DFT results

Crystal	Space group	Functional	Remark	Mixing energy relative to ZnSnO<sub>3</sub> and ZnSiO<sub>3</sub> in the R3c structure [meV per atom]
Zn<sub>2</sub>SnSiO<sub>6</sub>	R3	HSE06	doubtful: it includes the strain energy of another functional's geometry	13.31